| Compound | Symmetry | System | Theory | Remark | Result |
|---|---|---|---|---|---|
| Y3NiGa3Sn2 | P-62m | (10-10) surface, 18.7 Å film | PBEsol | - | DOS near EF (about ±0.2 eV) 0.481 states/eV per atom |
| scheelite EuVO4 | - | - | PBEsol+U+SOC | - | net magnetic moment μ 0.99 μB per atom |
| SrP3 | #12 | - | LAK | - | 50th-percentile optical transition energy 4.658 eV |
| AgBrCl | - | neutral Ag vacancy defect in a sheet, 36-atom cell | BEEF-vdW | - | DOS near EF (about ±0.4 eV) 0.729 states/eV per atom |
| Fe2CoGe | F-43m | (110) surface, 8.0 Å film | PBEsol | - | net magnetic moment μ 1.37 μB per atom |
| ordered Zr0.75Ti0.25N | #2 | neutral Zr antisite on the Ti site, 32-atom cell, from the pure elements | PBEsol | doubtful: it relaxed to a cell whose proportions differ from the given one's by over 8% | E_f -0.21 eV |
| In4GaNAs4 | #82 | - | PBEsol | - | Voigt–Reuss–Hill shear modulus 31.68 GPa; Hill-averaged Young's modulus 82.34 GPa; elastic stiffness c11 103.5 GPa; elastic stiffness c12 46.14 GPa; elastic stiffness c13 55.19 GPa; elastic stiffness c33 96.60 GPa |
| NaBa3BiO6 | #167 | N-on-O substitution, 1 in 24 | r2SCAN | - | substitutional energy 5.06 eV |